{"compound": "oxygen vacancy in a TiN(001)/m-ZrO₂(010)/TiN(001) electrode stack", "system": "within the monoclinic ZrO₂ layer, d = 6.5 Å from the electrode's outermost plane, interface 2, 3 Zr neighbours, 9.2×10¹³ cm^-2", "method": "HSE06 hybrid DFT", "remark": "one site in one model; not checked against measurements", "E_f(E_F,electrode) relative to molecular O₂ [eV]": 6.18, "scavenging energy to move this site's O into the electrode (negative if favourable) (on an inner site of the electrode's N in its middle plane, which is pushed towards the interface or into it) [eV]": 7.77, "gettering energy of this site's O at pre-existing N vacancies in the electrode (negative = favorable) [eV]": 2.20, "relocation energy of oxygen from this site to the nearest interface (negative if favorable) [eV]": 0.85}
{"compound": "substitutional La on the Mo site in the Mo(110)/amorphous Al₂O₃/Mo(110) stack with 6.2 extra O atoms per nm²", "system": "electrode termination layer at interface 1, bonded to 6 Mo and 3 O atoms, sheet density 8.9×10¹³/cm²", "method": "HSE06 hybrid DFT", "remark": "one site in one model; a hybrid's energy for a metal is a doubtful reference; not checked against measurements", "formation energy at the electrode's Fermi level (against double hcp La and bcc Mo) [eV]": -1.78}
{"compound": "interstitial O in a stack of amorphous HfO2 and amorphous SiO2 between TiN(001) electrodes with 1.7 more O per nm²", "system": "2.0 Å from the electrode's outer plane at interface 2 (with the amorphous SiO2), 8.6×10¹³ per cm²", "method": "r2SCAN meta-GGA", "remark": "one site in one model; not checked against measurements", "E_f(E_F,electrode) relative to molecular O₂ [eV]": -2.55}
{"compound": "N on O's site in a stack of amorphous SiO2 between Ru(0001) electrodes with 1.1 more O per nm²", "system": "6.9 Å from the electrode's outer plane at interface 1, in the amorphous SiO2, at a site bonded to 2 Si, 10.5×10¹³ per cm²", "method": "HSE06 hybrid DFT", "remark": "one site in one model; includes a false magnetism of the electrode; far spins add noise; not checked against measurements", "E_f at the electrode's E_F (N₂ and O₂ molecule references) [eV]": 5.22}
{"compound": "V_O in a monoclinic-HfO₂(010) stack between W(110) electrodes", "system": "1.3 Å from the outermost electrode layer at interface 2, site with 1 Hf + 3 W nearest neighbours, areal density 9.4×10¹³ cm⁻²", "method": "LAK", "remark": "one site in one model; includes a wider rearrangement of the stack; not checked against measurements", "E_f(E_F,electrode) relative to molecular O₂ [eV]": 4.44, "ΔE_scav for O from this site to an interstitial position in the bulk-like part of the electrode (< 0 favourable) [eV]": 5.24, "relocation energy of oxygen from this site to the nearest interface (negative if favorable) [eV]": 0.16}
{"compound": "an O vacancy in a stack of amorphous Al2O3 between TaN(001) electrodes with 4.8 more O per nm²", "system": "5.9 Å from the electrode's outer plane at interface 1, in the amorphous Al2O3, at a site bonded to 3 Al, 8.0×10¹³ per cm²", "method": "HSE06 hybrid DFT", "remark": "one site in one model; includes a wider rearrangement of the stack; not checked against measurements", "E_f(E_F,electrode) relative to molecular O₂ [eV]": 6.53, "ΔE_scav for O from this site to an interstitial position in the bulk-like part of the electrode (< 0 favourable) [eV]": 6.05, "relocation energy of oxygen from this site to the nearest interface (negative if favorable) [eV]": 4.16}
{"compound": "one Mg atom replacing Hf in the TiN(111)/o-Hf₀.₅Zr₀.₅O₂/TiN(111) structure with 5.6 added O per nm²", "system": "3.0 Å from the outermost electrode plane at interface 1, site bonded to 7 O, 6.3×10¹³ cm⁻²", "method": "LAK", "remark": "one site in one model; not checked against measurements", "formation energy at the electrode's Fermi level (against hcp Mg and hcp Hf) [eV]": -0.79}
{"compound": "H interstitial in an amorphous HfO₂ stack sandwiched between TiN(001) electrodes, with 5.2 more O atoms per nm²", "system": "2.4 Å from the outermost atomic plane of the electrode at interface 1, 8.6×10¹³ cm⁻²", "method": "r2SCAN meta-GGA", "remark": "one site in one model; not checked against measurements", "E_f(E_F,electrode) relative to molecular H₂ [eV]": -0.38}